Calculations on largely disordered Ni3Ba on a-ZrO2, interfacial oxygen 4.5 nm⁻² with r²SCAN (remark: a learned potential made the glass; this method failed its lab check) yield an effective work function of 3.871 eV. Calculations on ML PtSe2 on an Au (111) electrode with r²SCAN+rVV10 yield an ideal work of separation (unrelaxed) of 0.798 J m⁻², a monolayer–substrate separation of 2.636 Å, a work function Φ of the contact of 5.232 eV and a vacuum level (VL) shift due to the added sheet of -0.407 eV. With r²SCAN+rVV10, we obtain for BaHCl (001) (P4/nmm) covered by CdAs2O6 (10-12) (P-31m) an ideal work of separation of 0.58 J m⁻², a shortest interatomic distance across the interface of 2.45 Å and an interface dipole potential step ΔV of 0.50 eV. Calculations on 4H-SiC (0001) contacted by Pt3Zn with r²SCAN with HSE06 band edges (remark: this method failed its lab check) yield a φBn of 1.85 eV and a φBp of 1.29 eV. With r²SCAN+rVV10 with HSE06 band edges, we obtain for ML ZrSe2 on a Ga (010) electrode (remark: this method failed a lab check: a barrier's change between two contacts, against spectra) a φBn of 0.257 eV and a φBp of 0.785 eV. Calculations on Au(001) contact on InP(001) with In replaced by Mg at the interface (impurity sheet density 1.43×10¹⁴ cm⁻²) with HSE (remark: a lone dopant may differ; an idealized interface; the same calculation in r2SCAN failed its lab check on Si and Ge) yield an n-type Schottky barrier ΦBn of 0.62 eV and a Schottky barrier height for holes of 0.73 eV. Calculations on Li3P (10-10) (P63/mmc) covered by Ti2O3 (0001) (R-3c) with r²SCAN+rVV10 yield a shortest interatomic distance across the interface of 1.90 Å and an interface dipole potential step ΔV of 1.81 eV. Calculations on P6/mmm ZrB2(11-20) on Pca21 HfO2(100) with r²SCAN+rVV10 with HSE06 band edges (remark: this method failed a lab check: a barrier's change between two metals on one substrate) yield a φBn of 2.10 eV and a φBp of 3.94 eV. With r²SCAN, we obtain for Tc3Sb on a-HfO2 (remark: a learned potential made the glass) a separated-electrode WF of 4.475 eV and a work of separation W_sep without relaxation of 0.487 J m⁻². With r²SCAN+rVV10, we obtain for Ga2AsP (100) (P-4m2) [zincblende (110)] grown on AlAs (110) (F-43m) (remark: not checked against measurements) a band offset VBM(Ga2AsP) − VBM(AlAs) of 0.35 eV and a band offset CBM(Ga2AsP) − CBM(AlAs) of 0.07 eV. With r²SCAN+rVV10 with dielectric-dependent hybrid r²SCAN band edges, we obtain for GaSb (100) (F-43m) grown on AlSb (100) (F-43m), fit 2 (remark: this method missed its lab check) a band offset CBM(GaSb) − CBM(AlSb) of -0.56 eV. As measured, the interface of GaSb with AlSb has a conduction band offset of 0.487 eV (AlSb's edge is the higher, 300 K). Calculations on AlP (110) (F-43m) grown on Ga2AsP (100) (P-4m2) [zincblende (110)] with r²SCAN+rVV10 (remark: not checked against measurements) yield a band offset VBM(AlP) − VBM(Ga2AsP) of -0.96 eV and a band offset CBM(AlP) − CBM(Ga2AsP) of -0.47 eV. With r²SCAN+rVV10 with HSE06 band edges, we obtain for Ba2PCl (10-14) (R-3m) grown on Te (10-10) (P3121) a band offset VBM(Ba2PCl) − VBM(Te) of -0.45 eV and a band offset CBM(Ba2PCl) − CBM(Te) of 0.95 eV. With r²SCAN+rVV10, we obtain for W (110) (Im-3m) covered by GeO2 (10-10) (P3121) (remark: this method missed its lab check) an out-of-plane optical permittivity ε∞,⊥ of the film of 2.99. With r²SCAN+rVV10 with HSE06 band edges, we obtain for MgNb2O6 (100) (Pbcn) grown on MoSe2 (0001) (P63/mmc) a band offset VBM(MgNb2O6) − VBM(MoSe2) of -0.94 eV and a band offset CBM(MgNb2O6) − CBM(MoSe2) of 2.84 eV. With r²SCAN+rVV10, we obtain for the orthorhombic perovskite-structured NaTaO3 (010)–W (110) interface an equilibrium interfacial distance d0 of 2.30 Å. With r²SCAN+rVV10, we obtain for Mo(110) on PtCoO2(01−12) (delafossite structure) an equilibrium interfacial distance d0 of 1.73 Å. Calculations on BaTiO3 (11-20) (R3m) grown on ZnSe (110) (F-43m) with r²SCAN+rVV10 with HSE06 band edges yield a band offset VBM(BaTiO3) − VBM(ZnSe) of -2.89 eV and a band offset CBM(BaTiO3) − CBM(ZnSe) of -1.57 eV. Calculations on CuInSe2 (110) (I-42d) grown on MgGeAs2 (110) (I-42d) with r²SCAN+rVV10 (remark: not checked against measurements) yield a band offset VBM(CuInSe2) − VBM(MgGeAs2) of 0.32 eV and a band offset CBM(CuInSe2) − CBM(MgGeAs2) of -0.88 eV. With r²SCAN+rVV10, we obtain for R-3c TeO3(10-11) on Fm-3m PbS(100) an ideal work of separation of 1.61 J m⁻², a shortest interatomic distance across the interface of 1.58 Å and an interface dipole potential step ΔV of 3.45 eV. With r²SCAN+rVV10, we obtain for Bi2OS2 (001) (P4/nmm) covered by Ba3V2O8 (01-12) (R-3m) an ideal work of separation of 0.45 J m⁻², a shortest interatomic distance across the interface of 2.67 Å and an interface dipole potential step ΔV of -0.88 eV. Calculations on CoSi (110) (P213) covered by FeAl6 (100) (Cmcm) with r²SCAN+rVV10 yield an ideal work of separation of 2.95 J m⁻², a shortest interatomic distance across the interface of 2.28 Å and a contact potential difference V_CPD of -1.11 eV. Calculations on ML MoTe2 covered by SrF2 (111) (Fm-3m) with r²SCAN+rVV10 (remark: this method missed its lab check) yield a film's out-of-plane static permittivity of 6.40. With r²SCAN, we obtain for Si (001) contacted by IrSi, with segregated Bi a γ_int of 1.35 J m⁻².